Computed values

| formula | space group | case | theory | remark | surface energy γ [J/m^2] |
|---|---|---|---|---|---|
| CoAu2CuSn4 | P3m1 | (11-20) surface, 4.1 Å thin film | HSE | doubtful: it includes the strain energy of another functional's geometry | 0.86 |
| Rh8Ni | I4/mmm | (001) surface, 7.5 Å thin film | r²SCAN | - | 2.63 |